Computed values

Calculations on the (110) surface plane of Ti₂W [I4/mmm, tetragonal] (film 11.3 angstroms in thickness) with DFT-HSE06 (remark: doubtful: it includes the strain energy of another functional's geometry) yield a specific surface energy of 2.3 J m⁻².
With r²SCAN+SOC, we obtain for the (001) surface plane of Au₂Cu [I4/mmm, tetragonal] (film 5.5 angstroms in thickness) (remark: doubtful: it includes the strain energy of another functional's geometry) a specific surface energy of 0.9 J m⁻².
With DFT (LDA), we obtain for the (010) surface plane of Y₂CuAl₃ [Cm, monoclinic] (film 11.1 angstroms in thickness) (remark: doubtful: it includes the strain energy of another functional's geometry) a specific surface energy of 1.5 J m⁻².
With DFT-HSE06, we obtain for the (100) surface plane of Cu₂Zn₃ [Fdd2, orthorhombic] (film 8.7 angstroms in thickness) (remark: doubtful: it includes the strain energy of another functional's geometry) a specific surface energy of 1.0 J m⁻².
With DFT (LDA), we obtain for the (001) surface plane of Sc₅SbTe₄ [I4/m, tetragonal] (film 8.7 angstroms in thickness) (remark: doubtful: it includes the strain energy of another functional's geometry) a specific surface energy of 0.6 J m⁻².
With r²SCAN+D3(BJ), we obtain for the (100) surface plane of Cs₂PdS₂ [Cmc2₁, orthorhombic] (film 3.7 angstroms in thickness) a specific surface energy of 0.6 J m⁻².
With N12-SX, we obtain for the (112̄0) surface plane of Cd₃ZnS₂Te₂ [P3m1, trigonal] (film 6.4 angstroms in thickness) (remark: doubtful: it includes the strain energy of another functional's geometry) a specific surface energy of 0.2 J m⁻².
With DFT-HSE06, we obtain for the (110) surface of PdAl2 [Fm-3m] (14.6 Å film) (remark: doubtful: it includes the strain energy of another functional's geometry) a specific surface energy of 1.4 J m⁻².
Calculations on the (110) surface of Fe2CoPtNi2 [P4mm] (3.6 Å film) with DFT-HSE06 (remark: doubtful: it includes the strain energy of another functional's geometry) yield a specific surface energy of 1.8 J m⁻².
Calculations on the (10-10) surface of Sr2CaAg3 [P-3m1] (13.9 Å film) with r²SCAN+SOC (remark: doubtful: it includes the strain energy of another functional's geometry) yield a specific surface energy of 0.6 J m⁻².
Calculations on the (0001) surface plane of SrCa₈Pd₆ [R3̄, rhombohedral] (film 12.0 angstroms in thickness) with DFT-PBEsol yield a specific surface energy of 0.5 J m⁻².
Calculations on the (010) surface plane of Hf₆In₅Sb [Cmmm, orthorhombic] (film 13.2 angstroms in thickness) with AM05 (remark: doubtful: it includes the strain energy of another functional's geometry) yield a specific surface energy of 1.5 J m⁻².